First-principles data

ZrMoTe4 in P2/m by revPBE → density of states within about 0.2 eV of the Fermi level 0.696 states/eV per atom
VFeCoGe in F-43m, -0.75% uniaxial strain along [111] by DFT (PBEsol) → density of states within about 0.2 eV of the Fermi level 0.531 states/eV per atom, mean Fermi velocity 1.867 10⁵ m/s, spin polarisation near the Fermi level 77.96 %, largest spin moment on one atom 1.099 μB
Ni3Cu4 in I4/mmm, No. 139 by DFT (PBEsol) → density of states within about 0.2 eV of the Fermi level 0.894 states/eV per atom, spin polarisation near the Fermi level -39.85 %, largest spin moment on one atom 0.394 μB
PdCu3InBi in P-6m2, No. 187, pressurized to 2 GPa by BLYP (remark: doubtful) → density of states within about 0.2 eV of the Fermi level 0.312 states/eV per atom